amorphous SiO2 capped with amorphous Hf0.5Zr0.5O2, model's 10 Zr atoms bonded to six O in the amorphous Hf0.5Zr0.5O2 in a stack
functional: PBEsol on HSE06 geometries
remark: atoms' shifts narrowly missed their lab check; one small model of the interface
⟨ΔE_B⟩ of Zr 3d (initial state, zero at the mean line inside the amorphous Hf0.5Zr0.5O2): 0.03 eV
minimum Zr 3d binding-energy shift in the initial-state approximation, referenced to the mean line inside the amorphous Hf0.5Zr0.5O2 layer: -0.36 eV
highest initial-state contribution to the zirconium 3d binding-energy shift relative to the mean line inside the a-Hf0.5Zr0.5O2: 0.63 eV

a-Al2O3 with an OH site density of 7.2 sites/nm², Mo(CO)6 adsorbed on a full inhibitor layer of 2,2,6,6-tetramethyl-3,5-heptanedione (enol) (bound by Hthd + OH* → C11H19O2* + H2O; 1.8 per nm²), surface cell area 1.11 nm²
functional: HSE06-D3(BJ)//r²SCAN+rVV10
remark: not checked against measurements; one patch of a glass that a learned potential made; the slab has a lower form
energy of molecular adsorption, with negative values meaning bound: -0.43 eV

an isolated pair of neutral Ar atoms, lowest electronic state found, spin-unrestricted
functional: scalar-relativistic r²SCAN
⟨S²⟩ at 1.6 Å: 0.00
⟨S²⟩ at 1.8 Å: 0.00
⟨S²⟩ at 2 Å: 0.00
⟨S²⟩ at 2.2 Å: 0.00
⟨S²⟩ at 2.4 Å: 0.00
⟨S²⟩ at 2.6 Å: 0.00

TiN(100) (clean surface), WCl5 adsorbed on a full inhibitor layer of aniline (bound by aniline → C6H6N* + ½ H2; 4.5 per nm²), less one molecule per cell,, surface cell area 1.78 nm²
functional: transition-state theory on r²SCAN+rVV10
remark: not checked against measurements; the adsorbed precursor is ionized, so this holds only at about one per cell; with estimated vibrations
Arrhenius E_a for molecular desorption at 400 °C: 0.94 eV
log10(A_des / s⁻¹) for molecular desorption at 400 °C: 17.0
decadic logarithm of the molecular desorption rate constant in s⁻¹ at 250 °C: 7.8
decadic logarithm of the molecular desorption rate constant in s⁻¹ at 400 °C: 9.9
decadic logarithm of the molecular desorption rate constant in s⁻¹ at 550 °C: 11.2

clean Mo(110) surface, reaction MoCl5 → MoCl4* + Cl* at a full inhibitor layer of diethyl disulfide (bound by Et2S2 → 2 C2H5S*; 2.6 per nm²), less one molecule per cell,, 10 Pa gas pressure, 1.54 nm² cell
functional: transition-state theory on rev-vdW-DF2//r²SCAN+rVV10
remark: not checked against measurements; an unconfirmed saddle; the inhibitors move aside, over an unknown barrier; with estimated vibrations
Arrhenius activation energy of the surface reaction starting from the adsorbed state at 400 °C: 0.13 eV
log10 of the rate constant from the adsorbed state in s⁻¹ at 400 °C: 12.3
decadic logarithm of the reverse reaction rate constant, k in s⁻¹, at 400 °C: 11.4
lg(r_f / s⁻¹) per site, reverse reaction excluded, T = 400 °C: 4.1

a-InGaZnO (In:Ga:Zn = 1:1:2), Zn atom (neighbours O at 1.85, 1.86 and 2.02 Å; nearest metal In at 3.05 Å; 2.39 Å from the defect) at an O vacancy (charge +1; the missing O was bonded to 1 In, 1 Ga and 2 Zn; nearest metals In at 1.8 Å, Zn at 2.4 Å, Zn at 2.4 Å, Ga at 2.7 Å and Zn at 3.4 Å)
functional: HSE06 on r²SCAN geometries
remark: a learned potential made the glass; this form is never the stable one in HSE06
s-projected atomic spin population (PAW sphere): 0.000 electrons
p-projected spin density integrated over the atomic PAW sphere: 0.015 electrons
d-orbital spin population in the atom's PAW sphere: 0.018 electrons

aqueous-phase reaction in which peroxyacetic acid oxidizes the Si–H bond of the silicon model cluster SiH2(SiH3)–H, microsolvated by 3 additional H2O, c(etchant) = 1 mol/L, oxidation in multiple steps
functional: LC-ωPBE-D3(BJ)/SMD//B3LYP-D4
remark: this method missed its lab check
Gibbs free energy barrier at 25 °C (largest rise from the reactants or any preceding minimum): 161.3 kJ/mol
log10 of the Eyring rate constant per bond (s⁻¹) at 25 °C and 1 M etchant: -15.5

Mo3Al(210) slab [Pm-3n, No. 223], outer planes as cut: Mo/AlMo4/Mo/Al at depths of 0.0/0.6/1.1/1.7 Å
functional: rev-vdW-DF2
remark: not checked against measurements
WF: 4.61 eV

bare cubic TaN(100), distorted, surface Ta atom (bonded to H and 5 N; 0.5 Å below the adsorbate-free surface's top heavy atom) beside reacted HBr (split into Br (on Ta) and H (on Ta)), coverage 0.65 per nm²
functional: r²SCAN ΔSCF on r²SCAN+rVV10 geometries
remark: its lab check passed, but had no case like this; the thin slab distorts; the surface is metastable, as it has a lower form; the slab is probably too thin, so it may be 0.4 eV off; its calibration, in a metal, may not carry over; other products may be lower
binding energy E_b of the tantalum 4f7/2 level with respect to the Fermi energy after calibration to one experimental line: 23.82 eV

gaseous AlH(OH)2, name: hydridodihydroxoaluminium
functional: B2GP-PLYP-D3(BJ)//ωB97X-D3(BJ)
remark: not checked against measurements; a structure keeps a stray imaginary mode
adiabatic ionization energy: 10.67 eV

amorphous In-Ga-Zn oxide (In:Ga:Zn = 2:3:1)
functional: G₀W₀@r²SCAN
remark: a learned potential made the glass; larger cells give narrower gaps
calculated gap with band-tail states included: 3.14 eV

reaction Ru(chd)(CO)3* → Ru(CO)3* + chd* on Ru(0001) precovered with 3.8 NH per nm², 1.59 nm² cell, chd: 1,3-cyclohexadiene
functional: RPBE//rev-vdW-DF2
remark: the barrier may be too high, as the path starts above the reactants' lowest state; only an estimate, as no saddle converged
activation energy from the adsorbed reactant: 1.78 eV
TS energy vs. gas-phase reactant: 1.23 eV